{"formula": "monoclinic SrHOI", "sg": "C2/m", "case": "La substitutional on Sr (La_{Sr}), 1 in 8", "xc": "DFT (r2SCAN)", "M_tot per cell [μ_B]": 1, "largest on-site spin moment [μ_B]": 0.291}
{"formula": "chalcopyrite AgAlS₂", "case": "Hf substitutional on Ag (Hf_{Ag}), 1 in 8", "xc": "optB86b-vdW", "remark": "doubtful: the moment doesn't fit the electron count, so bands are partly filled on this k-mesh", "M_tot per cell [μ_B]": 2.769, "largest on-site spin moment [μ_B]": 1.129}
{"formula": "triclinic Sr₂MgMoO₆", "sg": "P-1", "case": "H substitutional on O (H_{O}) (site 1 of 3), 1 in 24", "xc": "DD-RSH-CAM", "remark": "doubtful", "M_tot per cell [μ_B]": 1}
{"formula": "monoclinic CuCrGeS₄", "sg": "C2/m", "case": "neutral vacant Ge site (Vac_{Ge}), 28-atom cell", "xc": "hybrid DFT (HSE06)", "remark": "doubtful", "M_tot per cell [μ_B]": 0.500, "largest on-site spin moment [μ_B]": 2.884}
{"formula": "rhombohedral KScSeTe", "sg": "R3m", "case": "neutral antisite Sc on the K sublattice (Sc_{K}), 28-atom cell", "xc": "MS1", "M_tot per cell [μ_B]": 1.999, "largest on-site spin moment [μ_B]": 0.730}
{"formula": "triclinic Tl₃TiOF₅", "sg": "P1", "case": "Sb substitutional on Ti (Sb_{Ti}), 1 in 4", "xc": "DFT (LDA)", "M_tot per cell [μ_B]": 1, "largest on-site spin moment [μ_B]": 0.515}
{"formula": "pyrochlore-type In₂Si₂O₇", "case": "Pt substitutional on In (Pt_{In}), 1 in 8", "xc": "vdW-DF-C09", "M_tot per cell [μ_B]": 1, "largest on-site spin moment [μ_B]": 0.566}
{"formula": "monoclinic LiCa₂ReO₆", "sg": "C2/m", "case": "neutral vacant O site (Vac_{O}) (2-fold site), 40-atom cell", "xc": "DFT (r2SCAN)", "M_tot per cell [μ_B]": 2}
{"formula": "orthorhombic AgFeF₄", "sg": "Cmcm", "case": "Mn substitutional on Fe (Mn_{Fe}), 1 in 6", "xc": "DFT (r2SCAN)", "remark": "not the ground state", "M_tot per cell [μ_B]": 29, "largest on-site spin moment [μ_B]": 4.149}
{"formula": "monoclinic Cu₂GaAlS₂Se₂", "sg": "C2", "case": "Cl substitutional on S (Cl_{S}), 25% Cl", "xc": "DFT (r2SCAN)", "M_tot per cell [μ_B]": 0.997, "largest on-site spin moment [μ_B]": 0.252}
{"formula": "trigonal Al₃NP₂", "sg": "P3m1", "case": "neutral antisite P on the Al sublattice (P_{Al}) (site 1 of 6), 48-atom cell", "xc": "hybrid DFT (HSE06)", "remark": "doubtful", "M_tot per cell [μ_B]": 0.500, "largest on-site spin moment [μ_B]": 0.119}
{"formula": "LiNbO3-type ZnTiO₃", "sg": "R3c", "case": "Rh substitutional on Zn (Rh_{Zn}), 1 in 8", "xc": "DFT (PBEsol)", "M_tot per cell [μ_B]": 1, "largest on-site spin moment [μ_B]": 0.353}